DFT-PBEsol run on Y₂Ir₂Co (No. 71), P = 5 GPa finished: distance from yttrium to the furthest atom in its first coordination sphere = 3.480 angstrom, change in cell volume = -3.208 %
DFT-PBEsol run on ordered Ba₀.₅Sr₀.₅RuRh₂In₄ (No. 10) finished: lowest Γ-point phonon frequency excluding acoustic modes (imaginary reported as negative) = 55.25 cm-1